First-principles data

[r2SCAN] tetragonal Ga2CuRh4Mn in P4/mmm, no. 123, neutral V_Ga (site 1 of 2), 32-atom simulation cell (remark: not the ground state): average displacement of first-nearest-neighbor atoms away from the defect site = -0.037 Å, largest displacement magnitude among host-lattice atoms = 0.037 Å
[r2SCAN] tetragonal AlCuCr in P4/nmm, no. 129, neutral Al_Cu, 24-atom simulation cell: average displacement of first-nearest-neighbor atoms away from the defect site = 0.023 Å, largest displacement magnitude among host-lattice atoms = 0.079 Å
[r2SCAN] monoclinic Cu4AuSi in C2/m, no. 12, neutral Cu_Au, 24-atom simulation cell: average displacement of first-nearest-neighbor atoms away from the defect site = -0.066 Å, largest displacement magnitude among host-lattice atoms = 0.157 Å
[r2SCAN] cubic AlMoWTi in F-43m, no. 216, neutral Ti_Al, 32-atom simulation cell: average displacement of first-nearest-neighbor atoms away from the defect site = -0.064 Å, largest displacement magnitude among host-lattice atoms = 0.072 Å
[r2SCAN] orthorhombic Al5InP6 in C222, no. 21, neutral V_Al (site 2 of 3), 24-atom simulation cell (remark: doubtful: the cell, or its vacuum, may be too small for this result): average displacement of first-nearest-neighbor atoms away from the defect site = 0.380 Å, largest displacement magnitude among host-lattice atoms = 0.857 Å
[r2SCAN] orthorhombic MoV2Ge6 in C222, no. 21, neutral vanadium antisite on the Ge site (next to 5 Ge, 3 Mo and 2 V), 36-atom simulation cell: average displacement of first-nearest-neighbor atoms away from the defect site = -0.036 Å, largest displacement magnitude among host-lattice atoms = 0.097 Å
[r2SCAN] tetragonal Ir6WTa in P4/mmm, no. 123, neutral Ir_Ta, 32-atom simulation cell: average displacement of first-nearest-neighbor atoms away from the defect site = -0.001 Å, largest displacement magnitude among host-lattice atoms = 0.014 Å
[r2SCAN] monoclinic AlCu3La3 in P21/m, no. 11, neutral V_La (15-fold site), 28-atom simulation cell: average displacement of first-nearest-neighbor atoms away from the defect site = -0.054 Å, largest displacement magnitude among host-lattice atoms = 0.661 Å